{"compound": "GeTaCSn", "space_group": "Pmm2", "method": "DFT (r2SCAN)", "DOS within ~0.2 eV of EF [states/eV per atom]": 0.473, "Fermi velocity averaged over the Fermi surface [10⁵ m/s]": 4.821}
{"compound": "Pd₃Ag₃Sn₂", "space_group": "P4mm", "system": "at 10 GPa", "method": "rev-vdW-DF2", "DOS within ~0.2 eV of EF [states/eV per atom]": 0.357}
{"compound": "FeCoNi₂", "space_group": "Cm", "system": "+2% biaxial strain in the (001) plane", "method": "DFT-PBE", "DOS within ~0.2 eV of EF [states/eV per atom]": 0.887, "Fermi velocity averaged over the Fermi surface [10⁵ m/s]": 2.941, "degree of spin polarisation around EF [%]": -65.83, "maximum site-projected spin moment [Bohr magnetons]": 2.730}
{"compound": "niobium mononitride", "space_group": "Fm3̄m", "system": "at 5 GPa", "method": "DFT-PBE", "remark": "doubtful", "DOS within ~0.2 eV of EF [states/eV per atom]": 0.446}
{"compound": "MgTaO₃", "space_group": "Pm3̄m", "method": "vdW-DF", "DOS within ~0.2 eV of EF [states/eV per atom]": 0.317, "VRH shear modulus G [GPa]": 39.85, "Hill Young's modulus EH [GPa]": 111.5, "stiffness matrix element C11 [GPa]": 354.9, "stiffness matrix element C12 [GPa]": 98.05, "stiffness matrix element C44 [GPa]": 13.11}
{"compound": "V₂O₂Te", "space_group": "I4₁md", "system": "at 10 GPa", "method": "DFT-PBEsol", "DOS within ~0.2 eV of EF [states/eV per atom]": 0.788, "maximum site-projected spin moment [Bohr magnetons]": 0.000}
{"compound": "Ta₂AsP", "space_group": "Imm2", "system": "+4.5% uniaxial strain along [010]", "method": "DFT-PBE", "remark": "doubtful: the average over energy may be far from the value at the Fermi level itself, and can even change the other way", "DOS within ~0.2 eV of EF [states/eV per atom]": 0.141}
{"compound": "TiTaGe₂", "space_group": "Pmm2", "system": "+3.6% biaxial strain in the (001) plane", "method": "DFT (r2SCAN)", "DOS within ~0.2 eV of EF [states/eV per atom]": 0.465, "Fermi velocity averaged over the Fermi surface [10⁵ m/s]": 6.123}